DFT (r2SCAN) gives Na2CuIrF7 [Imma, orthorhombic] a quadrupole coupling size (Ir) of 138 MHz and a highest NQR line (Ir) of 71.7 MHz. r²SCAN+rVV10 gives the 197Au Mössbauer spectrum of Ba6AuN3 [P21/m] a quadrupole splitting (Au) of 1.69 mm/s, a field gradient Vzz (Au) of 15.8 ×10²¹ V/m² and a field gradient's asymmetry (Au) of 0.21.